* tetragonal TiAl(110)/tetragonal AlGaAs2(001) [zincblende (100)] contact: r2SCAN+rVV10 with HSE06 band edges (remark: this method failed a lab check: a barrier's change between two metals on one substrate) n-type Schottky barrier height 1.31 eV, p-type Schottky barrier height 0.44 eV
* orthorhombic TiSi(001)/tetragonal MgF2(110) contact: r2SCAN+rVV10 with HSE06 band edges (remark: this method failed a lab check: a barrier's change between two metals on one substrate) n-type Schottky barrier height 2.39 eV, p-type Schottky barrier height 7.24 eV
* P63/mmc Hf(10-10) on P21/m Bi2In4S9(100): r2SCAN+rVV10 with HSE06 band edges (remark: this method failed a lab check: a barrier's change between two metals on one substrate) n-type Schottky barrier height -0.08 eV, p-type Schottky barrier height 2.38 eV
* ZrGa/CdZnTe2(110) metal-semiconductor junction: r2SCAN with HSE06 band edges (remark: this method failed its lab check) n-type Schottky barrier height 0.39 eV, p-type Schottky barrier height 1.09 eV
* Pm-3m Pd3Sn(100) on Cmcm Ta3N5(001): r2SCAN+rVV10 with HSE06 band edges (remark: this method failed a lab check: a barrier's change between two metals on one substrate) n-type Schottky barrier height 0.97 eV, p-type Schottky barrier height 1.27 eV
* NbS2 contact to 1L-α-In2Se3 (octahedral In down): r2SCAN+rVV10 with HSE06 band edges (remark: this method failed a lab check: a barrier's change between two contacts, against spectra) n-type Schottky barrier height 0.742 eV, p-type Schottky barrier height 0.796 eV
* tin replacing silicon at the interface between NiSi(212) and Si(001), 1.69×10¹⁴ cm⁻²: r2SCAN (remark: an idealized interface; this method failed its lab check) electron barrier height 0.52 eV, Schottky barrier height to p-type material, φBp 0.26 eV
* NbPd3/4H-SiC(000-1) metal-semiconductor junction: r2SCAN with HSE06 band edges (remark: this method failed its lab check) n-type Schottky barrier height 1.17 eV, p-type Schottky barrier height 1.97 eV
* TaRu/GaSb(110) metal-semiconductor junction: r2SCAN with HSE06 band edges (remark: this method failed its lab check) n-type Schottky barrier height 0.41 eV, p-type Schottky barrier height 0.13 eV
* arsenic replacing germanium at the interface between TiGe2(010) and Ge(001), 1.24×10¹⁴ cm⁻²: HSE06 (remark: an idealized interface; the same calculation in r2SCAN failed its lab check) electron barrier height 0.59 eV, Schottky barrier height to p-type material, φBp 0.16 eV
* L21 Co2FeAl(110)/perovskite KMgH3(110) contact: r2SCAN+rVV10 with HSE06 band edges (remark: this method failed a lab check: a barrier's change between two metals on one substrate) n-type Schottky barrier height 0.31 eV, p-type Schottky barrier height 3.31 eV
* Ag/GaSb(100) metal-semiconductor junction: r2SCAN with HSE06 band edges (remark: this method failed a lab check: a barrier's change between two contacts on one III–V crystal; this method failed a lab check: a barrier's change between two nitrides or other such compounds on Si or Ge) n-type Schottky barrier height 0.39 eV, p-type Schottky barrier height 0.14 eV; vs experiment: Ag on GaSb: Schottky barrier for electrons 0.45 eV (300 K, n-type, highest reported value)
* hexagonal ZrNi3(0001)/cubic InSb(111)A contact: r2SCAN+rVV10 with HSE06 band edges (remark: this method failed a lab check: a barrier's change between two metals on one substrate) n-type Schottky barrier height 0.04 eV, p-type Schottky barrier height 0.05 eV
* TiN/GaP(100) metal-semiconductor junction: r2SCAN with HSE06 band edges (remark: this method failed a lab check: a barrier's change between two contacts on one III–V crystal; this method failed a lab check: a barrier's change between two nitrides or other such compounds on Si or Ge) n-type Schottky barrier height 1.14 eV, p-type Schottky barrier height 1.09 eV
* Er/CdS(10-10) metal-semiconductor junction: r2SCAN with HSE06 band edges (remark: this method failed a lab check: a barrier's change between two contacts on one III–V crystal; this method failed a lab check: a barrier's change between two nitrides or other such compounds on Si or Ge; 4f levels left out) n-type Schottky barrier height -0.12 eV, p-type Schottky barrier height 2.29 eV
* Ru2B3/ZnO(000-1) metal-semiconductor junction: r2SCAN with HSE06 band edges (remark: this method failed its lab check) n-type Schottky barrier height -0.10 eV, p-type Schottky barrier height 2.60 eV
* 4H-SiC/B0.6Si0.4O1.46N0.16 interface: r2SCAN with hybrid band edges (remark: a learned potential made the glass; this method failed a lab check: barrier for electrons) CBO (B0.6Si0.4O1.46N0.16 relative to 4H-SiC) 3.603 eV
* Pnma PtGe(001) on I4/mmm Sr2ZnN2(001): r2SCAN+rVV10 with HSE06 band edges (remark: this method failed a lab check: a barrier's change between two metals on one substrate) n-type Schottky barrier height 0.39 eV, p-type Schottky barrier height 1.23 eV
* P63/mmc Ru(10-11) on P21/m HfSe3(001): r2SCAN+rVV10 with HSE06 band edges (remark: this method failed a lab check: a barrier's change between two metals on one substrate) n-type Schottky barrier height 0.15 eV, p-type Schottky barrier height 0.68 eV
* Pd3Pb/Si(111) metal-semiconductor junction: r2SCAN with HSE06 band edges (remark: this method failed its lab check) n-type Schottky barrier height 0.56 eV, p-type Schottky barrier height 0.55 eV
* rhombohedral Y2C(0001)/tetragonal HfO2(101) contact: r2SCAN+rVV10 with HSE06 band edges (remark: this method failed a lab check: a barrier's change between two metals on one substrate) n-type Schottky barrier height 0.38 eV, p-type Schottky barrier height 5.92 eV
* tetragonal Nb3B2(100)/rhombohedral LaCuO2(01-12) contact: r2SCAN+rVV10 with HSE06 band edges (remark: this method failed a lab check: a barrier's change between two metals on one substrate) n-type Schottky barrier height 0.96 eV, p-type Schottky barrier height 2.86 eV
* Im-3m Fe(110) on F-43m LiZnN(110): r2SCAN+rVV10 with HSE06 band edges (remark: this method failed a lab check: a barrier's change between two metals on one substrate) n-type Schottky barrier height -0.09 eV, p-type Schottky barrier height 1.99 eV
* VSi2/Si(110) metal-semiconductor junction, with segregated Sb: r2SCAN with HSE06 band edges (remark: this method failed its lab check) n-type Schottky barrier height 0.35 eV, p-type Schottky barrier height 0.77 eV